Computed values

1. Au2P3 (C2/m), +0.8% uniaxial strain along [010]: GGA-PBEsol energy relative to the unstrained cell 0.391 meV/atom, uniaxial stress, positive in tension 0.857 GPa
2. Fe1 Mn1 Ni6 (P4/mmm, tetragonal), ε_biax = +1.6% in the (001) plane, all other strains zero: MEAM (force field) energy relative to the unstrained cell 6.735 meV/atom, mean in-plane stress, positive in tension 5.752 GPa
3. Ge1 Rb2 Se3 (C2/m, monoclinic), (001)-plane biaxial strain: +1.5%: PET-OMat-S (machine-learned potential) energy relative to the unstrained cell 1.146 meV/atom, mean in-plane stress, positive in tension 0.322 GPa
4. Bi1 La4 Sb3 (Pm-3m, cubic), under uniaxial strain of -2.25% in the [001] direction: SevenNet-0 (machine-learned potential) energy relative to the unstrained cell 6.193 meV/atom, uniaxial stress, positive in tension -2.569 GPa
5. rutile titanium(IV) oxide (P42/mnm, tetragonal), ε_biax = -3% in the (001) plane, all other strains zero: PET-OMat-S+D3(BJ) (machine-learned potential) energy relative to the unstrained cell 29.21 meV/atom, mean in-plane stress, positive in tension -16.30 GPa
6. Fe3CoNi (Fmm2), -2.4% biaxial strain in the (100) plane: PET-OMat-S (machine-learned potential) energy relative to the unstrained cell 4.007 meV/atom, mean in-plane stress, positive in tension -2.278 GPa
7. ordered In0.5Al0.5N (I-42d, tetragonal), (001)-plane biaxial strain: +3.6%: GGA-PBEsol energy relative to the unstrained cell 18.15 meV/atom, mean in-plane stress, positive in tension 6.149 GPa
8. ordered ZnS0.5Se0.25Te0.25 (P3m1, trigonal), +4.5% strain along the [0001] axis, no transverse cell relaxation: GGA-PBEsol energy relative to the unstrained cell 15.81 meV/atom, uniaxial stress, positive in tension 5.216 GPa
9. BaCaTi2O6 (P4/mmm), -2% uniaxial strain along [001]: GGA-PBEsol energy relative to the unstrained cell 4.573 meV/atom, uniaxial stress, positive in tension -6.186 GPa
10. Ta3NbO10 (Pm), +0.8% biaxial strain in the (001) plane: PET-MAD-S 1.6 (machine-learned potential) energy relative to the unstrained cell 1.330 meV/atom, mean in-plane stress, positive in tension 1.995 GPa
11. zincblende tin monocarbide, under uniaxial strain of -1.6% in the [110] direction: PBEsol+D3(BJ) energy relative to the unstrained cell 3.143 meV/atom, uniaxial stress, positive in tension -3.876 GPa
12. ordered HfSn0.5Ge0.5O4 (Cmmm, orthorhombic), (010)-plane biaxial strain: -1.5%: PET-MAD-S 1.6 (machine-learned potential) energy relative to the unstrained cell 10.92 meV/atom, mean in-plane stress, positive in tension -10.40 GPa